C1 Ge2 Mn2 Zr2 (space group I4/mmm); DFT-PBEsol; formation energy -0.7 eV per atom
C6 Hf3 Nb1 Ta2 (space group P3m1), scandium on the hafnium site (site 2 of 3), 1-in-9 replacement; DFT-HSE06; density of states within about 0.4 eV of the Fermi level 0.200 states/eV per atom
B1 In1 Ni1 Rh2 (space group P4/mmm), neutral indium antisite on the rhodium site, vs. pure elements, 30 atoms/cell; r²SCAN+rVV10; formation energy 3.1 eV
Ba2 Ga6 Pd1 Pt1 (space group R$\bar{3}$m), neutral platinum vacancy, vs. pure elements, 40 atoms/cell; PET-OMAD-S (machine-learned potential); formation energy 2.5 eV
Y2FeCo3 (space group P63/mmc), (10-10) surface, 4.4 Å film; HISS (remark: doubtful: the cells may be in different spin or electronic states, so their differences needn't come from the stated change); magnetic moment 1.1 μB per atom
Si1 Ti1 Zr1, slab model of the (001) surface, thickness t ≈ 7 Å (ordered-cell indices), V substitution at the outermost Zr sites; PBEsol+SOC; magnetic moment 0.1 μB per atom
As2 Ga1 Ni7 (space group I4/mmm), (100) slab, 7.2 Å thin film; DFT-HSE06; calculated band gap 0.0 eV
Cu1 Hf1 Pd1 (space group P4/mmm); DFT-r2SCAN; volume 16 Å³ per atom